Simulation summary

[r2SCAN] Ti3MoN2 [Imm2], -3% biaxial strain in the (001) plane: density of electronic states g(E) within roughly 0.2 eV on either side of the Fermi level = 0.600 states/eV per atom
[PBEsol] NaSn2 [I4/mmm, #139]: density of electronic states g(E) within roughly 0.2 eV on either side of the Fermi level = 0.487 states/eV per atom, average Fermi velocity = 8.300 10⁵ m/s